Within DFT (r2SCAN), Mo1 O4 W1 (space group Cmmm) is found to have a lowest optical phonon at the zone centre (negative if imaginary) of 131.7 cm⁻¹. Within DFT-PBE, Ba3SnTi2O9 (space group P4/mmm) is found to have a lowest optical phonon at the zone centre (negative if imaginary) of -273.9 cm⁻¹. Within DFT-PBE, Bi2InGaO6 (space group P-6m2) is found to have a lowest optical phonon at the zone centre (negative if imaginary) of 43.80 cm⁻¹ and a mean electronic relative permittivity of 5.952. Within PET-OMat-S (machine-learned potential), CdHgSe2 (space group P3m1) (+1.5% uniaxial strain along [1-100]) is found to have a lowest optical phonon at the zone centre (negative if imaginary) of 27.96 cm⁻¹.